DFT results

TiTaGe$_2$Si$_2$ [#22], uniaxial [100] strain of -2.25% by r2SCAN meta-GGA => density of states N(E) averaged over approximately E$_F$ ± 0.2 eV 0.259 states/eV per atom, strain energy E$_s$ 8.060 meV/atom, uniaxial stress (tension positive) -7.622 GPa
hcp Co [#194], (0001) plane strained biaxially by +1.2% by SevenNet-0 (machine-learned potential) => strain energy E$_s$ 2.258 meV/atom, average in-plane stress (σ$_{xx}$ + σ$_{yy}$)/2 (tensile > 0) 2.897 GPa
ordered HfTe$_{0.5}$Se$_{0.5}$S, sheet by DFT (PBEsol) => E$_{vac}$ − E$_{VBM}$ 5.43 eV
LiLaSb$_2$ [#129], (001) biaxial strain, ε$_∥$ = -2.25%, ε$_⊥$ = 0 by DFT (PBEsol) => ⟨d$_{NN}$⟩ 2.920 angstrom, minimum distance from La to its nearest neighbors 3.204 angstrom, longest La–neighbour distance in the first coordination sphere 3.555 angstrom
Ti$_5$C$_2$N$_3$ [#166] by DFT (PBE) (remark: doubtful: it includes the strain energy of another functional's geometry) => E$_f$ -1.56 eV atom⁻¹
GeSe, sheet by DFT (PBEsol) => ⟨d$_{NN}$⟩ 2.504 angstrom, thickness between the outermost atoms 2.648 angstrom, a-axis length 3.945 angstrom, b lattice parameter 4.049 angstrom, average nearest-neighbor distance at the 5-coordinate Ge site 2.769 angstrom
In$_5$Au$_2$Sb$_7$ [#160] by MACE-MPA-0 (machine-learned potential) (remark: without LO-TO splitting) => highest Γ-point phonon frequency 175 cm^-1
VSiC$_2$ [#6] by DFT (PBE) => volume per atom 11.1 Å³/atom